DFT results

Crystal  Symmetry  Case  Functional  Remark  Result
NbSe2Br2  C2/m  -  r²SCAN+rVV10  -  crystallographic density Dx 5.30 g/cm^3; formation energy with respect to competing phases -18 meV atom⁻¹; E_coh per atom 3.93 eV atom⁻¹
AlAs, doped with 10^19.83 cm⁻³ Be, grown at 875 °C with anion share 0.6  -  -  VASP (PBEsol with hybrid band edges)  in holes, at the solubility limit  log10 of the doping limit in cm⁻³ 18.52
AcPt₂Si₂(112) slab  P4/nmm  -  r2SCAN  -  vacuum work function 3.57 eV
Sb impurity in Ag at 400 °C and −1.5 GPa  -  -  PBEsol  positive pressure is hydrostatic tension  barrier for the solute jump into a neighboring vacancy 0.525 eV; solute relaxation volume 6.74 Å^3
CrTiO₅(110) slab  Cc  spin polarisation off  r²SCAN+rVV10  -  γ_surf 0.53 J/m²
RbPbBr₃  Pnma  -  DD-r²SCANH with spin-orbit coupling  -  DD-r²SCANH direct–fundamental gap difference Eg,dir − Eg 0.00 eV
La₂IrAu(331) slab  Fm3̄m  -  r²SCAN+rVV10  -  γ_surf 1.06 J/m²
PtSe  R3̄m  -  the learned potential PET-MAD, at its own relaxed structure and not DFT's  -  volume V after geometry optimisation with a machine-learned force field 20.11 A^3/atom; formation energy from a machine learning potential at its own optimized geometries -0.337 eV atom⁻¹; ΔE_MLIP vs. competing phases (all phases MLIP-relaxed) 60 meV atom⁻¹